Simulation summary

Compound	Symmetry	System	Theory	Remark	Result
fluorinated monoclinic HfO2(-111), with 18.3 F per nm²	-	surface F atom (bonded to 2 Hf; 0.4 Å below the adsorbate-free surface's top heavy atom; one of 2 alike) beside intact adsorbed aniline, coverage 0.76 per nm²	r2SCAN ΔSCF on r2SCAN+rVV10 geometries	its lab check passed, but had no case like this; the surface is metastable, as it has a lower form; a bond of the surface opens	core-level F 1s binding energy (from the vacuum level of the adsorbate-free surface, calibrated to one measured line) 692.14 eV
exchange reaction WOCl4(g) + Al(C2H5)3(g) → WO(C2H5)Cl3(g) + Al(C2H5)2Cl(g)	-	-	ωB97M-V//ωB97X-D3(BJ)	-	Eckart tunneling factor at the highest transition state (100 °C) 1; Eckart tunneling factor at the highest transition state (200 °C) 1; Eckart tunneling factor at the highest transition state (300 °C) 1; Eckart tunneling factor at the highest transition state (400 °C) 1
amorphous SiO2 with 4.1 OH per nm²	-	reaction O-H* + acetone → O-(acetone·H)*, 1.45 nm² cell, gas at 10 Pa	transition-state theory on rev-vdW-DF2//r2SCAN+rVV10	this method missed its lab check on sticking probabilities; one patch of a glass that a learned potential made; the slab has a lower form	Arrhenius activation energy of the reaction from the adsorbed state (250 °C) 1.27 eV; log10 of the rate constant of the reaction from the adsorbed state in s⁻¹ (250 °C) -0.5; log10 of the reverse rate constant in s⁻¹ (250 °C) 7.5; log10 of the forward rate per site in s⁻¹, ignoring the reverse reaction (250 °C) -3.5
Bi segregant at the coincidence interface between Cu(111) and β-Si3N4(0001)	-	one solute atom per 0.50 nm², matched at 9:1 surface cells, rotated by 0°, Si3N4 strained by -0.3% and -0.3%	RPBE	the same calculation in r2SCAN missed its lab check; an idealized interface, with no sites tried inside the Si3N4; the conductor would break within itself first; the fracture surfaces are metastable	Rice-Wang change in the work of separation per solute atom (negative if embrittling) (solute on the Cu fracture surface) -1.58 eV
gas-phase reaction TeHI⁻ → TeI⁻ + H	-	-	ωB97M-V//ωB97X-D3(BJ)	not checked against measurements	dissociation energy at 0 K 2.11 eV
gas-phase dissociative electron attachment e⁻ + WF5(NHMe) → WF5⁻ + NHMe	-	-	ωB97M-V//ωB97X-D3(BJ)	not checked against measurements	thermochemical threshold energy at 0 K 0.78 eV
aqueous [Ni(C3H10N2)(H2O)4]²⁺	-	octahedral, triplet, ligand bound by 2 amine N; ligand, in any protonation state: 1,3-diaminopropane	ωB97M-V/SMD//B3LYP-D4 with 12 explicit outer waters	-	total intrinsic atomic orbital charge on the outer waters 0.41 e
a Ga dangling bond (backed by three As) near the interface of HfO2 on GaAs(110)	-	1.0 Å into the GaAs from interface 2, the lower (110) face of GaAs against HfO2, total charge +1, reaction: Ga-H + H on an anion → bare Ga + H2	r2SCAN + harmonic transition-state theory	one path at one site in one model; only H's modes are counted; no tunnelling; not checked against measurements	kinetic isotope effect on the reverse rate, hydrogen over deuterium (at 125 °C) 2.1; kinetic isotope effect on the reverse rate, hydrogen over deuterium (at 400 °C) 2.1
NbC	Fm-3m	Ru migration by the interstitial mechanism	PBEsol on r2SCAN geometries	not checked against measurements; the ideal crystal is unstable in this method	migration barrier (in all three dimensions) 1.03 eV; solution energy at the highest saddle (against bulk Ru) 9.01 eV
amorphous mixed oxide of indium, gallium and zinc in the atomic proportions 2:1:2	-	Zn atom (bonded to 4 O; 2.67 Å from the defect) at an O vacancy holding two H (charge +2; as one H on metal and a hydroxyl; the missing O was bonded to 1 In, 1 Ga and 2 Zn; nearest metals Zn at 1.8 Å, Zn at 2.0 Å, Ga at 2.2 Å, In at 2.9 Å and Zn at 3.3 Å)	r2SCAN	not checked against measurements; a learned potential made the glass; without the cell's charged background, about 0.2 eV higher per unit of positive charge; with the core hole its sign may differ	initial-state Zn 1s binding-energy shift (relative to its element's mean in the defect-free film) 0.16 eV; initial-state Zn 1s binding-energy shift (relative to the same atom without the defect) 0.31 eV
amorphous Si3N4 surface with 4.3 NH2 nm⁻² and 4.3 NH nm⁻²	-	reaction Mo(CO)6 → Mo(CO)5* + CO at a full inhibitor layer of pivalic acid (bound by tBuCOOH + NH2* → C5H9O2* + NH3; 3.4 per nm²), less one molecule per cell,, 1.16 nm² cell, gas at 10 Pa	transition-state theory on optB88-vdW//r2SCAN+rVV10	not checked against measurements; its edge-sharing tetrahedra may be unusually reactive; one patch of a glass that a learned potential made; the slab has a lower form; with estimated vibrations	log10 of the rate constant of the reaction from the adsorbed state in s⁻¹ (250 °C) -4.6
monoclinic Mg3Co2Ga7	C2/c, monoclinic	r2SCAN structure, axes a < c < b	HSE06	-	mean Fermi velocity 5.58 ×10⁵ m/s